DFT results

crystal & case & theory & remark & quadrupole coupling C_Q of ¹⁷O [MHz] & field-gradient asymmetry η \\
\hline
amorphous InGaZnO4 (cooled at 270 K/ps) & O atom (bonded to 1 In, 1 Ga and 1 Zn; 3.71 Å from the defect) at an O vacancy (charge +2; the missing O was bonded to 3 In; nearest metals In at 2.3 Å, In at 2.5 Å, In at 2.7 Å, In at 3.2 Å and Ga at 3.5 Å) & r²SCAN & such values missed their lab check; a learned potential made the glass & 4.33 & 0.70 \\